Task: estimate the DFT (PBEsol) result for the band of the rock of CH3 bonded to N (the 2nd highest in wavenumber of 4 such; 2 modes per cell) at the reacting site after the step SiMe3(NMe2) → SiMe3* + NMe2* on bare La<sub>2</sub>O<sub>3</sub>(0001) in its hexagonal phase (slab model with a cell area of 1.2 nm²) (remark: such values missed their lab check in r2SCAN+rVV10; the product may have lower forms).
Answer: harmonic wavenumber (intensity-weighted mean) 1093 cm-1

Task: estimate the RPBE result for the Al<sub>Ge</sub>-As<sub>Ge</sub> associate in α-Ge (at the measured lattice, charge 0, C3v symmetry, local vibrational mode: the highest of 2, 2-fold degenerate).
Answer: harmonic wavenumber (64-site cell, one k-point) 390 cm-1

Q: What does RPBE at r²SCAN's lattice give for B on Si's site next to C on Si's site in 4H-SiC (space group P63mc) (4H polytype, charge 0, C1 symmetry, local vibrational mode: the highest of 5 found about its light atoms, mostly of atoms other than the defect's C and B, in a phonon gap) (remark: its lab check passed, but had no case like this; further local modes may be missing)?
A: The harmonic wavenumber is 715 cm-1.

Task: estimate the DFT (r2SCAN) result for P on S's site next to a vacancy of Mo in 2H-MoS2 (space group P63/mmc) (2H polytype, at the measured lattice, charge -3, C1 but nearly Cs symmetry, local vibrational mode: the highest of 2, mainly a stretch of S-P) (remark: the structure may be metastable in r2SCAN).
Answer: harmonic wavenumber 522 cm-1 and harmonic wavenumber (³⁴S in place of ³²S at an S 2.08 Å from the defect's P) 515 cm-1

Task: estimate the DFT (r2SCAN) result for Ge on C's site next to interstitial C in C (space group Fd-3m) (charge +1, C1 but nearly Cs symmetry, further mode above the host's phonon bands: the highest of 2, largest on a C with 4 C as neighbours).
Answer: harmonic wavenumber 1406 cm-1

Task: estimate the RPBE at r²SCAN's lattice result for P on N's site next to interstitial Ga in wurtzite GaN (space group P63mc) (charge +1, C1 symmetry, local vibrational mode: the highest of 4 found about its light atoms, in a phonon gap) (remark: its lab check passed, but had no case like this).
Answer: harmonic wavenumber 480 cm-1

Q: What does rev-vdW-DF2 give for the band of the antisymmetric C-H stretch of CH3 bonded to Si (2 modes per cell) at the reacting site after the step SiH3CH3(g) → SiH3* + CH3* (at the two atoms of one dimer (bare Si and bare Si)) on otherwise H-covered Si(001)-2×1 (2.4 nm² cell) (remark: the product may have lower forms)?
A: The harmonic wavenumber (intensity-weighted mean) is 3016 cm-1.

Q: What does RPBE at r²SCAN's lattice give for the Be<sub>Ga</sub>-V<sub>O</sub> associate in beta-Ga<sub>2</sub>O<sub>3</sub> (charge +1, at a 4-fold site of Ga and a 3-fold site of O, Cs symmetry, local vibrational mode: the highest of 2) (remark: its lab check passed, but had no case like this)?
A: The harmonic wavenumber is 953 cm-1.

Task: estimate the r²SCAN+rVV10 result for a gain peak (mostly the bend of OH bonded to Hf and Si) in the infrared difference spectrum (after less before, reacting groups only, field normal to the surface, 20 cm-1 line width) of the step O-HfI3* + H2S → O-HfI2(SH)* + HI (earlier: HfI4 binds at O-H and loses I as HI) on α-cristobalite SiO<sub>2</sub>(101) surface with 4.9 single silanol groups per nm² (slab model with a cell area of 1.6 nm²) (remark: such values missed their lab check in r2SCAN+rVV10; the product may have lower forms).
Answer: harmonic wavenumber 1088 cm-1

Task: estimate the DFT (PBEsol) result for the band of the O-H stretch of hydrogen-bonded OH bonded to two Hf (one mode per cell) at the reacting site after the step OH* + MeSO3H → O3SMe* + H2O on hydroxylated (-111) surface of monoclinic HfO<sub>2</sub> with 2.3 terminal OH/nm² and 2.3 bridging OH/nm² (slab model with a cell area of 1.3 nm²) (remark: such values missed their lab check in r2SCAN+rVV10; the product may have lower forms).
Answer: harmonic wavenumber 3517 cm-1

Task: estimate the DFT (PBEsol) result for the band of the P-Si stretch of Si bonded to three C and P (one mode per cell) at the reacting site after the step SiMe3(NMe2) → SiMe3* + NMe2* on bare InP(110) (1.5 nm² cell) (remark: the product may have lower forms).
Answer: harmonic wavenumber 419 cm-1

Task: estimate the DFT (r2SCAN) result for the P<sub>Ge</sub>-Y<sub>Ge</sub> associate in α-quartz GeO<sub>2</sub> (space group P3<sub>1</sub>21) (charge 0, C1 symmetry, local vibrational mode: the highest of 9, mainly a stretch of O-P) (remark: its lab check passed, but had no case like this).
Answer: harmonic wavenumber 1192 cm-1 and harmonic wavenumber (¹⁸O in place of ¹⁶O at an O 1.49 Å from the defect's P) 1156 cm-1

Q: What does r²SCAN+rVV10 give for the band of the antisymmetric N-H stretch of weakly hydrogen-bonded NH2 bonded to Hf and Si (the lower in wavenumber of 2 such; one mode per cell) at the reacting site after the step N-H* + N-HfCl3* → (N)2HfCl2* + HCl (earlier: HfCl4 binds at N-H and loses Cl as HCl) on β-Si3N4(0001) with 6.0 NH2 and 6.0 NH per nm² (1.5 nm² cell) (remark: such values missed their lab check in r2SCAN+rVV10; the product may have lower forms)?
A: The harmonic wavenumber is 3491 cm-1 and the harmonic wavenumber with D in place of H is 2568 cm-1.

Task: estimate the r²SCAN+rVV10 result for the band of the symmetric N-C stretch of CH3 bonded to N (3 modes per cell) at the reacting site after the step Si-H* + Hf(NMe2)4 → Si-Hf(NMe2)3* + HNMe2 on Si0.5Ge0.5(100)-(2×1), with one H on each dimer atom (1.2 nm² cell) (remark: one random arrangement of the alloy; the product may have lower forms).
Answer: harmonic wavenumber (intensity-weighted mean) 959 cm-1 and harmonic wavenumber with D in place of H 831 cm-1

Q: What does rev-vdW-DF2 give for the band of the O-H stretch of OH bonded to Ga and In (one mode per cell) at the reacting site before the step O-SiH2(NEt2)* + H2O → O-SiH2(OH)* + HNEt2 (earlier: SiH2(NEt2)2 binds at O-H and loses NEt2 as HNEt2) on amorphous InGaZnO<sub>4</sub> with 6.9 OH/nm² (slab model with a cell area of 1.2 nm²) (remark: such values missed their lab check in r2SCAN+rVV10; one small patch, and a learned potential made the glass)?
A: The harmonic wavenumber is 3668 cm-1.

Q: What does r²SCAN+rVV10 give for the band of the bend of OH bonded to Al (4 modes per cell) at the reacting site before the step O-H* + HfCl4 → O-HfCl3* + HCl on hydroxylated α-Al<sub>2</sub>O<sub>3</sub>(1-102) with terminal and bridging OH densities of 4.1 and 4.1 nm⁻² (slab model with a cell area of 1.2 nm²) (remark: such values missed their lab check in r2SCAN+rVV10)?
A: The harmonic wavenumber (intensity-weighted mean) is 758 cm-1 and the harmonic wavenumber with D in place of H is 588 cm-1.